Computed values

Formula; Space group; Case; experiment; Method; Result
InAlS3; P63/mmc; -1% biaxial strain in the (10-10) plane; -; GGA-PBEsol; lowest zone-center optical phonon frequency (negative if imaginary) 48.59 cm-1
bismuth-IV; Cmce, #64; +3% strain applied along the [001] axis; Bi (phase not stated): band gap = 0.8 eV (monolayer, planar honeycomb bonded to SiC(0001), topologically nontrivial gap); HSE; theoretical band gap 0.00 eV